* indium monoarsenide (InAs) [F-43m, No. 216], coherent twin boundary on (111), twinned by rotation, not reflection, boundary recurring every 36 Å: HSE06 on r²SCAN geometries (remark: not checked against measurements; a shift away from the gap comes only from the repetition) computed decrease in band gap -0.011 eV, ΔEv relative to the perfect crystal -0.002 eV, ΔEc relative to the perfect crystal (positive = higher in energy) 0.009 eV
* zinc telluride (ZnTe) [F-43m, No. 216], shifted antiphase boundary on (110), with a lateral rigid-body shift off the ideal structure, periodically repeated every 30 Å: TASK on r²SCAN geometries (remark: not checked against measurements) computed decrease in band gap 0.086 eV, ΔEv relative to the perfect crystal 0.078 eV, ΔEc relative to the perfect crystal (positive = higher in energy) -0.008 eV
* cadmium monosulfide (CdS) [P6_3mc, No. 186], I2 stacking fault on (0001), 2% biaxial tensile strain in the plane, periodic repeat of 46 Å: TASK on r²SCAN geometries (remark: not checked against measurements) computed decrease in band gap 0.050 eV, ΔEv relative to the perfect crystal 0.013 eV, ΔEc relative to the perfect crystal (positive = higher in energy) -0.037 eV
* cadmium(II) telluride (CdTe) [F-43m, No. 216], antiphase boundary on (110), laterally displaced from the ideal geometry, in-plane biaxial strain ε = −2%, periodic faults 31 Å apart: TASK on r²SCAN geometries (remark: not checked against measurements) computed decrease in band gap 0.922 eV, ΔEv relative to the perfect crystal 0.416 eV, ΔEc relative to the perfect crystal (positive = higher in energy) -0.506 eV
* BN [F-43m], antiphase boundary on (110), after sliding sideways from the ideal structure, under 3% tensile strain along the plane's normal, counting the work against that constant stress, repeated every 30 Å: TASK on r²SCAN geometries (remark: not checked against measurements) computed decrease in band gap 1.398 eV, ΔEv relative to the perfect crystal 1.251 eV, ΔEc relative to the perfect crystal (positive = higher in energy) -0.148 eV
* aluminium antimonide (AlSb) [F-43m, No. 216], twin lamella three spacings thick on (111), interface pair recurring every 54 Å: TASK on r²SCAN geometries (remark: not checked against measurements; a shift away from the gap comes only from the repetition) computed decrease in band gap -0.003 eV, ΔEv relative to the perfect crystal 0.017 eV, ΔEc relative to the perfect crystal (positive = higher in energy) 0.021 eV
* boron monoarsenide (BAs) [F-43m, No. 216], coherent twin boundary on (111), rotational twin, 2% biaxial compressive strain in-plane, periodic images 36 Å apart: DFT-r2SCAN (remark: not checked against measurements; a shift away from the gap comes only from the repetition) computed decrease in band gap -0.043 eV, ΔEv relative to the perfect crystal 0.020 eV, ΔEc relative to the perfect crystal (positive = higher in energy) 0.063 eV
* indium monophosphide (InP) [F-43m, No. 216], intrinsic stacking fault on (111), image separation of 48 Å: HSE06 on r²SCAN geometries (remark: a shift away from the gap comes only from the repetition) computed decrease in band gap -0.004 eV, ΔEv relative to the perfect crystal 0.008 eV, ΔEc relative to the perfect crystal (positive = higher in energy) 0.013 eV
* InN [P63mc], I2 stacking fault on (0001), under 3% compressive strain along the plane's normal, counting the work against that constant stress, repeated every 50 Å: HSE06 on r²SCAN geometries (remark: not checked against measurements) computed decrease in band gap 0.077 eV, ΔEv relative to the perfect crystal 0.030 eV, ΔEc relative to the perfect crystal (positive = higher in energy) -0.047 eV, computed band gap of the perfect crystal 0.820 eV
* gallium mononitride (GaN) [P6_3mc, No. 186], I1 stacking fault on (0001), 2% biaxial tensile strain in the plane, periodic repeat of 49 Å: HSE06 on r²SCAN geometries (remark: not checked against measurements) computed decrease in band gap 0.026 eV, ΔEv relative to the perfect crystal 0.005 eV, ΔEc relative to the perfect crystal (positive = higher in energy) -0.021 eV, computed band gap of the perfect crystal 2.945 eV
* carborundum (SiC) [F-43m, No. 216], intrinsic stacking fault on (111), ε⊥ = +3% (tension positive), energies as enthalpies at the resulting constant normal stress, period 52 Å: DFT-r2SCAN (remark: not checked against measurements; a shift away from the gap comes only from the repetition; not converged with the faults' spacing) computed decrease in band gap 0.012 eV, ΔEv relative to the perfect crystal 0.046 eV, ΔEc relative to the perfect crystal (positive = higher in energy) 0.034 eV
* cadmium(II) selenide (CdSe) [F-43m, No. 216], twin lamella three spacings thick on (111), interface pair recurring every 53 Å: TASK on r²SCAN geometries (remark: not checked against measurements; a shift away from the gap comes only from the repetition) computed decrease in band gap -0.005 eV, ΔEv relative to the perfect crystal 0.005 eV, ΔEc relative to the perfect crystal (positive = higher in energy) 0.010 eV
* Ge [P63/mmc], I2 stacking fault on (0001), repeated every 53 Å: DFT-r2SCAN (remark: not checked against measurements; a shift away from the gap comes only from the repetition) computed decrease in band gap -0.024 eV, ΔEv relative to the perfect crystal -0.017 eV, ΔEc relative to the perfect crystal (positive = higher in energy) 0.007 eV
* gallium(III) antimonide (GaSb) [F-43m, No. 216], antiphase boundary on (110), ε⊥ = −3% (tension positive), energies as enthalpies at the resulting constant normal stress, period 30 Å: TASK on r²SCAN geometries (remark: not checked against measurements) computed decrease in band gap 0.169 eV, ΔEv relative to the perfect crystal 0.151 eV, ΔEc relative to the perfect crystal (positive = higher in energy) -0.018 eV